DFT results

Q: What does LDA give for L12 TaCo3 in Pm-3m?
A: The DOS near E_F (about ±0.2 eV) is 0.968 states/eV per atom and the mean carrier speed at the Fermi energy is 2.607 10⁵ m/s.